First-principles data

a near-interface Si dangling bond (two C and one O back-bonds) at SiO₂/3C-SiC(001) (0.7 Å into the 3C-SiC from interface 1) was studied in HSE06 (remark: one site in one model; shallow levels aren't counted), where its stable charge with the Fermi level at the VBM of 3C-SiC equals 1 e and its stable charge with the Fermi level at the CBM of 3C-SiC equals 0.00 e.